crystal & symmetry & case & theory & lattice parameter a [Å] & cell parameter along the b axis [Å] & c [Å] & theoretical density [g/cm³] & average nearest-neighbor distance ⟨dNN⟩ [Å] & shortest bond length from Si to its first coordination sphere [Å] \\
\hline
monoclinic Ge2 Si5 & Cm & at 1 gigapascals & GGA-PBEsol & 16.89 & 3.885 & 9.491 & 3.285 & 2.357 & 2.338 \\